Calculated properties

crystal & system & functional & remark & result \\
\hline
six-coordinated surface site of ScF3(100) & ligand transfer F* + Hacac → acac* + HF, which hands acac to a top Sc atom (originally bonded to 6 F), 1.62 nm² cell & r2SCAN+rVV10 & the saddle covers only part of the step & Bader charge on the reacting Sc atom in the transition state 2.28 e; Bader charge on the reacting F atom in the transition state -0.78 e; Bader charge on the reacting H atom in the transition state 0.74 e \\
amorphous In-Ga-Zn-O (In:Ga:Zn = 1:1:4) & O atom (bonded to 1 In and 3 Zn; 2.97 Å from the defect) at interstitial H (charge -1; as a hydroxyl; nearest metals Zn at 2.5 Å, Zn at 2.7 Å, Zn at 2.8 Å, Zn at 2.8 Å and Ga at 3.0 Å) & r2SCAN & such values missed their lab check; a learned potential made the glass; metals trap two of the electrons, and in HSE06 such forms are almost never as stable as charge +1 & ¹⁷O NMR quadrupolar coupling parameter C_Q 3.19 MHz; quadrupole asymmetry parameter η 0.33 \\